Simulation summary

With RPBE//rev-vdW-DF2, we obtain for H transfer from adsorbed Hacac to the Rh(100) surface to form adsorbed acetylacetonate (Hacac: acetylacetone (enol), acac: acetylacetonate) an energy barrier for the surface reaction from the adsorbed initial state of 0.91 eV and an energy of the activated complex relative to the reactant in the gas phase of 0.66 eV.
Calculations on the transition state of the gas-phase abstraction Ni(tmeda)Cl2 + NH2 → Ni(CH3N(CH3)CH2CHN(CH3)CH3)Cl2 + NH3 (doublet path; tmeda: tetramethylethylenediamine) with ωB97X-D3(BJ) (remark: spin-contaminated) yield a breaking C–H bond length of 1.21 Å, a Mayer bond order (MBO) of the C–H bond being broken of 0.68, a N-H distance (forming bond) of 1.49 Å and a Mayer bond order of the developing nitrogen–hydrogen bond of 0.30.
Calculations on silver atoms randomly occupying aluminum lattice sites in Al (space group Fm-3m, #225) (2.9 defects per 100 lattice sites) with r2SCAN on PBEsol geometries yield an estimated relative weight of Al states in the Fermi-level PDOS of 93 % and an estimated relative weight of Ag states in the Fermi-level PDOS of 7 %.
With r2SCAN+rVV10, we obtain for the etch step *Ta + *OH + HCl(g) + H2O(g) → *Ta-Cl + H2O(g) + H2O(g) (HCl turning OH into H2O, with H2O as the proton's relay) on amorphous Ta2O5 with 4.7 OH per nm² (at a site with one Ta that starts bonded to O at 1.90, O at 1.90, O at 1.90, O at 2.04, O at 2.09 and O at 2.10 Å, 1.27 nm² cell) (remark: not checked against measurements; a higher saddle may lie on the way; one patch of a glass that a learned potential made; the saddle covers only a later part of the step; the saddle covers only part of the step; the surface is metastable, as it has a lower form) an activation energy of the reverse reaction starting from the adsorbed products of 0.10 eV.
With HSE, we obtain for Ga-site Sr in β-Ga2O3 (at the Ga site with 6 O neighbors (average distance 2.00 Å), spin moment 2 μB in the +1 charge state and 1 μB in the 0 charge state, with the 0 charge state in a metastable structure) (remark: the same atoms are lower as another defect) a (0/1+) thermodynamic transition level above the valence band edge of 0.64 eV and a donor ionization energy (0/1+) of 3.56 eV.
With HSE, we obtain for Hf-site La in polar orthorhombic HfO2 (space group Pca2_1, #29) (charge +1, spin 1, about C1 symmetry, nucleus: O with 2 Hf at 2.02 to 2.13 Å, 1 O at 2.29 Å and 1 La at 2.49 Å, 2.29 Å from the atom with the most spin) (remark: a lower, rearranged state exists; the defect's images may have set the spin's place; the electron may be partly the host's own) a ¹⁷O A-tensor eigenvalue of smallest magnitude of 6.46 MHz, an oxygen-17 hyperfine interaction tensor eigenvalue with the middle absolute value of 7.05 MHz, a largest-magnitude principal value of the ¹⁷O hyperfine tensor of -83.4 MHz and a core spin-polarisation contribution to A_iso(¹⁷O) of 25.8 MHz.
Calculations on B-site Mg in h-BN (at the measured lattice, charge 0, spin 1/2, about C1 symmetry, nucleus: Mg with 4 N at 1.90 to 2.17 Å, part of the defect, 1.99 Å from the atom with the most spin) with PBEsol on HSE06 geometries yield an e²qQ/h for ²⁵Mg of 9.41 MHz and a net spin within the atom's Voronoi cell of 0.007 electrons.
Calculations on a surface Cl atom (bonded to Al of the adsorbate; 0.5 Å below the adsorbate-free surface's top heavy atom) beside reacted AlMe3 (split into C2H6AlCl (with Cl from the slab, on Cl) and CH3 (on Si)) on Cl/Si0.5Ge0.5(100)-(2×1) with two Cl per dimer, one on each atom (at a coverage of 0.82/nm²) with r2SCAN on r2SCAN+rVV10 geometries (remark: one random arrangement of the alloy; other products may be lower) yield a ground-state Bader charge of Cl of -0.83 e and a Q_Bader of Cl (final state, incl. core-hole charge) of -0.07 e.
Calculations on Li on Zr's site in HfZrO4 (space group P-1) (an ordered alloy) with r2SCAN with HSE06 band edges + a polaron self-interaction correction (remark: a charge may not be stable; the host's gap may be too narrow; the carriers probably lie mostly on the host's atoms) yield a (2-/1-) thermodynamic transition level above the valence band edge of 1.55 eV and a (2-/1-) thermodynamic transition level below the conduction band edge of 3.83 eV.
Calculations on an In atom (bonded to 5 O; 3.93 Å from the defect) at an O vacancy holding one H (charge -1; as H on metal; the missing O was bonded to 3 In and 1 Zn; nearest metals In at 2.0 Å, In at 2.0 Å, Zn at 2.3 Å, In at 2.5 Å and In at 3.7 Å) in amorphous multicomponent oxide with In, Ga and Zn cations in a mole ratio of 5:1:3 with LAK on r2SCAN geometries (remark: such values missed their lab check, which had only other elements; a learned potential made the glass; it may ionize in a larger cell; metals trap two of the electrons, and in HSE06 such forms are almost never as stable as charge +1) yield a ¹¹⁵In quadrupolar coupling constant C_Q of 252 MHz.
Calculations on the reaction Si-H + HBr → Si-Br + H2 of one molecule with one Si-H bond in silicon-rich hydrogenated amorphous silicon nitride (SiN:H) with 13% H (modelled as Si52N56H16) (at one 1.5 Å bond picked for a low transition state and for a low product, with the attacked Si bonded to 1 H, 2 N and 1 Si, and the leaving H to 1 Si) with r2SCAN+rVV10 (remark: the glass is a bond-switching model) yield a ZPE(pre-reaction complex) − ZPE(free molecule) − ZPE(empty glass) of 0.03 eV, a ZPE correction to the TS energy (relative to the gas-phase molecule and the empty glass) of 0.01 eV and a zero-point vibrational energy correction to ΔE_rxn (from the separated molecule and glass, by-product taken out to the gas phase) of -0.09 eV.
With HSE, we obtain for Ca on Al's site next to interstitial Cu in α-Al2O3 (space group R-3c) (in its lowest form at each charge) (remark: the supercell may bias an open shell's anisotropy; not checked against measurements) a CTL (+2/+1) referenced to the valence band edge, cell volume changed hydrostatically by -1.5% of 1.139 eV, a CTL (+2/+1) referenced to the valence band edge, cell volume changed hydrostatically by +1.5% of 1.214 eV, a CTL (+2/+1) referenced to the valence band edge, -2% in-plane biaxial strain on (001) of 1.085 eV, a CTL (+2/+1) referenced to the valence band edge, +2% in-plane biaxial strain on (001) of 1.051 eV, a (+2/+1) charge transition level above the VBM at -1% strain under uniaxial stress along [100], most favorable defect orientation of 1.156 eV and a (+2/+1) charge transition level above the VBM at +1% strain under uniaxial stress along [100], most favorable defect orientation of 1.156 eV.
With HSE, we obtain for a regular Si-Si bond with added NH near the interface of SiO2 on Si0.75Ge0.25(001) strained to Si (1.6 angstroms inside the Si0.75Ge0.25 from interface 1) (remark: one site in one model) a net spin magnetic moment in charge state 0 of 0.00 μ_B.
Calculations on F-43m AlP containing 3.8×10²⁰ cm⁻³ of O_P defects (1.56% of P sites) (ordered neutral dopants, r2SCAN lattice parameters of the pristine host, site symmetry 3m, spin-orbit coupling neglected) with TASK on r2SCAN geometries (remark: not checked against measurements) yield a doping-induced shift ΔE of the lowest sublevel of the split CB edge for minority-spin electrons of -0.087 eV, a spectral weight (SW) of the lowest-energy minority-spin level arising from CBM splitting of 28 %, a doping-induced shift of the second-lowest level of the split conduction band edge (minority spin) of 0.031 eV and a CBM spectral weight in the second lowest of its split levels (minority spin) of 66 %.
Calculations on the vapor-phase ligand metathesis of InF3 with SnCl4 giving InClF2 and SnCl3F with collision theory for hard spheres 5 Å across (remark: not checked against measurements; no saddle was found, and the real rate may be far lower; one step's saddle wasn't found in DFT) yield a log10 of an upper limit on the rate constant (cm³ molecule⁻¹ s⁻¹) at 100 °C in the high-pressure limit of -9.7, a log10 of an upper limit on the rate constant (cm³ molecule⁻¹ s⁻¹) at 200 °C in the high-pressure limit of -9.6, a log10 of an upper limit on the rate constant (cm³ molecule⁻¹ s⁻¹) at 300 °C in the high-pressure limit of -9.6 and a log10 of an upper limit on the rate constant (cm³ molecule⁻¹ s⁻¹) at 400 °C in the high-pressure limit of -9.5.
Calculations on Ru(acac) adsorbed on Al/Ru-terminated RuAl(110) (acac: acetylacetonate) with rev-vdW-DF2 yield a nearest-neighbour distance from adsorbate Ru to surface Ru of 2.33 Å, a nearest surface Al distance from adsorbate Ru of 2.53 Å, a nearest surface Ru distance from adsorbate C of 2.14 Å, a nearest surface Al distance from adsorbate O of 2.08 Å, a nearest surface Ru distance from adsorbate O of 2.17 Å and a longest C–C bond in the adsorbed species of 1.51 Å.
With HISS, we obtain for V_O near the interfaces of a HfO2/SiO2 bilayer on Si(110) (a-SiO2 on the top Si(110) face, 0.8 Å into the SiO2 from interface 1, site coordination 2 Si) (remark: one site in one model; the same calculation in HSE06 missed its lab check) an effective U for charge state +1 of 0.46 eV.
With LAK on r2SCAN geometries, we obtain for a Ga atom (bonded to 4 O and 1 H; to 4 O without the defect; 1.62 Å from the defect) at an O vacancy holding two H (charge 0; as two H on metals; the missing O was bonded to 3 Ga; nearest metals Ga at 1.6 Å, Ga at 2.1 Å, Ga at 2.4 Å, In at 3.3 Å and Ga at 3.4 Å) in amorphous indium-gallium oxide (1:1 In:Ga) (remark: such values missed their lab check; a learned potential made the glass; includes a lasting rearrangement of the glass) a gallium-71 quadrupolar coupling C_Q of -19.3 MHz.
Calculations on the reaction N-AlEt2* + N2H4 → N-AlEt(NHNH2)* + C2H6 (co-reactant's ligand exchange; following N-H* + AlEt3 → N-AlEt2* + C2H6; the grafted Al is bonded to one N and two NH2 of the surface) on β-Si3N4(0001) with 6.0 NH2 and 6.0 NH per nm² (1.50 nm² cell) with RPBE//r2SCAN+rVV10 (remark: not checked against measurements) yield an adsorption energy E_ads of the reactant (negative = exothermic) of -0.05 eV, a reaction energy with reactants and products at infinite separation of -0.98 eV, a ΔE_rxn (separated reactants → separated products, best site found) of -1.47 eV, a reaction energy from isolated reactants to adsorbed products (before desorption) of -0.83 eV and an energy required to desorb the gaseous product of -0.15 eV.
With harmonic transition-state theory on rev-vdW-DF2, we obtain for the reaction CH2CHCH2* → CH2CCH2* + H* on Si-terminated NiSi2(111) precovered with 5.2 CH3 per nm² (1.15 nm² cell) (remark: this method missed its lab check on clean surfaces' barriers) a lg(k_fwd/s⁻¹) at 200 °C of -0.4, a lg(k_fwd/s⁻¹) at 300 °C of 1.8, a lg(k_fwd/s⁻¹) at 400 °C of 3.3 and a 300 °C reverse rate constant per site at unit coverages, log10(k/s⁻¹) of 4.5.
Calculations on an O atom (bonded to 1 In, 1 Ga and 1 Zn; 2.90 Å from the defect) at an O vacancy (charge 0; the missing O was bonded to 1 In and 2 Ga; nearest metals Ga at 1.5 Å, Ga at 1.6 Å, In at 2.3 Å, Zn at 2.9 Å and Zn at 2.9 Å) in amorphous multicomponent oxide with In, Ga and Zn cations in a mole ratio of 1:2:1 with r²SCAN (remark: not checked against measurements; a learned potential made the glass; with the core hole its sign may differ) yield an O 1s BE shift (initial state only) vs. mean O BE of the defect-free film of -0.21 eV and an initial-state contribution to the O 1s binding energy shift, referenced to the same atom with no defect present of -0.19 eV.
With HISS, we obtain for interstitial O near the interface of Al2O3 on cation-terminated In0.5Ga0.5As(001) (6.0 Å into the In0.5Ga0.5As from interface 2, the lower cation-terminated (001) face of In0.5Ga0.5As against Al2O3, bonded to 1 As + 1 Ga + 1 In at charge +2, bonded to 2 Ga + 2 In at charge -2) (remark: one site in one model; one charge is only metastable; its depth differs with its charge; the same calculation in HSE06 missed its lab check) an Et − Ev (+1/0), In0.5Ga0.5As of -0.03 eV and an Et − Ev (0/-2), In0.5Ga0.5As of 1.33 eV.
Calculations on the first intermediate on the Si–N cleavage pathway for OH⁻ attack on the SiN_x model cluster Si(NH2)3-NH2 in water (1 further explicit water, etchant at 1 mol/L, associative path; at this point: adduct) with ωB97M-V/SMD//B3LYP-D4 yield a Wiberg bond order (WBO) of the silicon–nitrogen bond to the leaving group of 0.73, an IAO atomic charge at the Si centre of 1.69 e, a leaving N atom charge (IAO) of -1.06 e and a Wiberg bond index (WBI) for the new Si-O bond of 0.50.
Calculations on the complex formed by Al on a lattice site and S on a lattice site in diamond-cubic Ge (space group Fd-3m, #227) (at the measured lattice, charge 0, spin 1/2, about C3v symmetry, nucleus: Ge with 4 Ge at 2.45 Å, 3.92 Å from the atom with the most spin, mean of 6 alike) with DD-PBE0 on HSE06 geometries (remark: the cell is far too small for this state; sensitive to the k-mesh) yield a net spin within the atom's Voronoi cell of 0.015 electrons.
Calculations on one Br atom captured by the Al monovacancy in TiAl (space group P4/mmm, #123) with r2SCAN+rVV10 on rescaled r2SCAN geometries (remark: not checked against measurements; run without spin, though r2SCAN would give the crystal moments) yield a log10 of the vacancy concentration per host atom required to trap 50% of the Br at 100 °C of -66.4, a log10 of the vacancy concentration per host atom required to trap 50% of the Br at 400 °C of -37.5 and a log10 of the vacancy concentration per host atom required to trap 50% of the Br at 800 °C of -24.1.
With r²SCAN, we obtain for decohesion at a (10-10) layer of chromium atoms substituting for tantalum in TaN (space group P-6m2, #187) (WC-type structure, 2.95 Cr per nm² or 1 per 4 primitive surface cells, neutral cell, cleaved between planes 1.70 Å apart, N-terminated on one side and Ta-terminated on the other) (remark: r2SCAN probably overstates the clean faces' magnetism) a cohesive stress at a rigid separation of 2.2 Å of 3.09 GPa.
With HSE, we obtain for a near-interfacial V_Si center in a Si4O5N2-on-Si(001) stack (3.3 Å into the Si from interface 2, at a site bonded to 4 Si) (remark: one site in one model; includes a wider rearrangement of the stack; the carrier is trapped on other atoms nearby; its rebonding leaves an atom further out short of a bond; not converged with the cell's size; a broken-symmetry spin state; this method missed its lab check) a defect level for the vertical transition from charge 0 to +1, measured from the silicon valence band edge of 0.09 eV, a relaxation energy after the vertical transition from charge 0 to +1 of 0.25 eV and a ΔQ = (Σ mi ΔR_i²)^½ between charge states +1 and 0 of 2.1 amu^½ Å.
Calculations on an O atom (bonded to 3 Hf at 2.03 to 2.14 Å; 2.7 Å from the defect's centre; 4.0 Å into the amorphous HfO2 from the interface) at interstitial O (charge -2; 2.7 Å into the amorphous HfO2 from the interface) in a stack of non-crystalline HfO2 layer over a non-crystalline In3GaZn2O8 underlayer with PBEsol ΔSCF on HSE06 geometries (remark: atoms' shifts narrowly missed their lab check; one small model of the interface; includes a wider rearrangement of the stack; atoms move off their sites) yield a ΔEB(O 1s) referenced to the average line position inside the a-HfO2 layer without the defect of -0.70 eV, an oxygen 1s chemical shift excluding final-state screening, referred to the average photoemission line inside the amorphous HfO2 film without the defect of -0.69 eV and a screening contribution to the O 1s binding-energy shift with respect to the average inside the a-HfO2 without the defect of -0.01 eV.
Calculations on the splitting of surface-bound SiH3Cl into adsorbed SiH3 and one chlorine adatom on the silicon-terminated (10-12) face of NbSi2 precovered with 5.2 iodine atoms per square nanometer (supercell area of 1.53 nm²) with optB88-vdW//rev-vdW-DF2 (remark: the same calculation in rev-vdW-DF2 missed its lab check on clean surfaces' barriers; the saddle has no imaginary mode on a rigid slab; the surface itself rearranges; the layer rearranges into a higher form than its reference, and a lower one may exist) yield an energy barrier for the surface reaction from the adsorbed initial state of 0.50 eV and an energy of the activated complex relative to the reactant in the gas phase of -0.06 eV.
With RPBE-D3//r2SCAN+rVV10, we obtain for NH2 adsorbed on α-cristobalite SiO2(101) with 4.9 Si-H per nm² (coverage 0.61 per nm², reacted: its N on 1 Si, H came loose from the slab, and in the surface 1 Si-H bond opened) (remark: not checked against measurements; other products may be lower) a reactive adsorption energy relative to the gas-phase molecule (negative = exothermic) of -0.71 eV.
Calculations on an O vacancy with added 2 H (charge +2; 0.4 Å into the amorphous Al2O3 from the interface; nearest its centre are H at 0.7 Å, H at 1.4 Å and O at 1.8 Å) in a stack of non-crystalline Al2O3 layer over a non-crystalline SiO2 underlayer with PBEsol on HSE06 geometries (remark: atoms' shifts narrowly missed their lab check; one small model of the interface; includes a wider rearrangement of the stack) yield an O 1s ΔBE due to the defect (initial state, single atom, r = 3.3 Å from the defect centre) of 0.73 eV, a Si 2p ΔBE due to the defect (initial state, single atom, r = 3.4 Å from the defect centre) of 1.30 eV, a defect-induced O 1s core-level binding energy shift (initial-state approximation, single atom at 3.5 Å from the defect centre, lower-valued of 2 groups there) of 1.46 eV, an initial-state O 1s core-level shift (CLS) in binding energy due to the defect for a single atom at 3.5 Å from its centre (higher in value of 2 inequivalent sites there) of 1.75 eV, an O 1s ΔBE due to the defect (initial state, single atom, r = 3.6 Å from the defect centre) of 1.10 eV and an Al 2p ΔBE due to the defect (initial state, single atom, r = 4.0 Å from the defect centre) of 1.01 eV.
Calculations on Si-O bond breaking by acid hydrolysis (H3O⁺, aqueous) in the Si(OH)2F-OSi(OH)3 cluster model of SiO2 (without additional explicit water molecules, etchant 1 mol L⁻¹, associative route) with r2SCAN-D4/SMD//B3LYP-D4 (remark: this method missed its lab check; the change with temperature is unreliable; with so few waters the barrier may be far off) yield a log10 k (Eyring, per bond, k in s⁻¹, 80 °C, 1 M etchant) of -1.9 and a log10 k (Eyring, per bond, k in s⁻¹, 160 °C, 1 M etchant) of 0.4.